{"formula": "PtNiGeSi", "case": "(010)-cut slab, thickness ~12 Å, Ru replacing the outermost Pt atoms", "xc": "PBE", "avg. NN distance r_NN [Å]": 2.353, "thickness between the outermost atoms [Å]": 10.70, "nearest-neighbour distance from a substitution site to the rest of the slab [Å]": 2.311}
{"formula": "Mg3Cd3Te5Se", "sg": "Cm", "xc": "PET-OMat-S (machine-learned potential)", "G_Hill [GPa]": 12.89, "Hill-averaged Young's modulus [GPa]": 34.57, "maximum zone-centre phonon frequency ω_max of the modelled cell [cm-1]": 253.6, "energy relative to the composition-weighted average of Cd6Te5Se and Mg6Te5Se in their P31m forms [meV per atom]": 8.814, "ν (Hill average)": 0.341, "speed of sound (longitudinal, polycrystalline) [km s⁻¹]": 3.421}
{"formula": "MnCoPdNi", "sg": "Pmm2, #25", "case": "(110) facet, thickness t = 6.4 Å", "xc": "revPBE", "net magnetic moment μ [μ_B/atom]": 1.66}
{"formula": "GeSi5N8", "sg": "Pm", "case": "neutral N vacancy (site 1 of 8), 28-atom cell", "xc": "PBE", "mean outward displacement of first-shell atoms from the defect site [Å]": -0.075, "maximum change in position of a host atom [Å]": 0.200}
{"formula": "diamond cubic Si", "sg": "Fd-3m", "case": "(110) surface, 7.7 Å film, hydrogen-capped", "xc": "HSE06", "E_vac − E_CBM [eV]": 3.29}
{"formula": "In2GaB3Al2P8", "sg": "Pm, #6", "xc": "r2SCAN", "hole eff. mass (directional harmonic avg.) [mₑ]": 0.289, "energy relative to the composition-weighted average of InGa2AlP4 and InB2AlP4 in their Amm2 forms [meV per atom]": 26.86}
{"formula": "MoReS4", "sg": "Pmmn, #59", "case": "2D sheet, 2-layer-thick film", "xc": "PBE+D3(BJ)", "electronic DOS in a window of about ±0.2 eV centered on the Fermi energy [states/eV per atom]": 0.463}
{"formula": "Ge2COS", "sg": "Cc, #9", "xc": "LDA", "hole eff. mass (directional harmonic avg.) [mₑ]": 1.664}
{"formula": "Na4Mg4Sb3P", "sg": "Cm, #8", "xc": "BLYP", "hole eff. mass (directional harmonic avg.) [mₑ]": 0.279}
{"formula": "ScZrGa2Ge2", "sg": "Amm2, #38", "xc": "PBEsol", "frequency of the lowest Γ-point optical mode (negative values denote imaginary frequencies) [cm-1]": 106.7}
{"formula": "FeCo5", "sg": "P-6m2, #187", "xc": "rVV10", "electronic DOS in a window of about ±0.4 eV centered on the Fermi energy [states/eV per atom]": 1.211, "spin polarisation of the electronic states near the Fermi level [%]": -43.35, "largest atomic spin magnetic moment [μB]": 2.363}
{"formula": "Pb6S5Se", "sg": "C2/m, #12", "xc": "PBE", "remark": "doubtful", "hole eff. mass (directional harmonic avg.) [mₑ]": 0.145}
{"formula": "ordered WTe1.5S0.5", "case": "2D sheet", "xc": "PBEsol", "unit-cell edge length a [Å]": 3.406, "length of lattice vector b [Å]": 5.878, "avg. NN distance r_NN [Å]": 2.555, "thickness between the outermost atoms [Å]": 3.761, "average distance between W and its 6 nearest neighbours [Å]": 2.637}
{"formula": "CdHfAs2O8", "sg": "I-4m2, #119", "case": "Ge on the As site (site 1 of 2), 1 out of 6", "xc": "PBEsol", "net μ_spin per cell [μB]": 1, "largest atomic spin magnetic moment [μB]": 0.095}
{"formula": "Pd4ZnAl", "sg": "Pmn2_1, #31", "case": "(100) facet, thickness t = 4.1 Å", "xc": "PBE", "remark": "doubtful: it includes the strain energy of another functional's geometry", "specific surface energy [J/m2]": 1.39}
{"formula": "Na2LiN3O6", "sg": "Imm2", "xc": "r2SCAN", "remark": "doubtful: it includes the strain energy of another functional's geometry", "energy relative to the composition-weighted average of NaNO2 and LiNO2 in their Imm2 forms [meV per atom]": 9.462}
{"formula": "CrB-type nickel monoboride", "case": "Cu on the Ni site, 1 out of 12", "xc": "r2SCAN", "substitution energy [eV]": 1.32}
{"formula": "InGaPAs", "sg": "I2_12_12_1, #24", "case": "neutral P antisite on the Ga site, vs. pure elements, 32 atoms/cell", "xc": "RPBE", "remark": "doubtful: it includes the strain energy of another functional's geometry", "formation enthalpy [eV]": 2.27}
{"formula": "Bi6Te6SeS2", "case": "sheet", "xc": "LDA", "remark": "doubtful: it includes the strain energy of another functional's geometry", "mixing energy relative to isostructural Bi2Te2Se and Bi2Te2S sheets [meV per atom]": 2.742}
{"formula": "α-zirconium monosilicide", "case": "(001) facet, thickness t = 5.3 Å", "xc": "PBEsol", "electronic DOS in a window of about ±0.2 eV centered on the Fermi energy [states/eV per atom]": 1.024}
{"formula": "Zn2SSe", "sg": "R3m", "case": "neutral Zn vacancy (next to 3 S and 1 Se), 28-atom cell", "xc": "PBE", "remark": "doubtful: the moment doesn't fit the electron count, so bands are partly filled on this k-mesh", "calculated largest gap near E_F [eV]": 1.656, "calculated gap between the highest occupied and lowest unoccupied levels [eV]": 0.000}
{"formula": "Cd4Zn2SSe5", "sg": "P3m1, #156", "xc": "r2SCAN", "unit-cell edge length a [Å]": 4.185, "c-axis lattice parameter [Å]": 20.75}
{"formula": "ordered Ga0.5Al0.5N", "sg": "P3m1, #156", "case": "(11-20) facet, thickness t = 6.3 Å", "xc": "HSE06@PBE", "calculated direct band gap [eV]": 3.525}
{"formula": "CsCl-type CsAu", "sg": "Pm-3m", "case": "(110) surface, 15.5 Å film", "xc": "r2SCAN+D4", "calculated direct band gap [eV]": 1.729}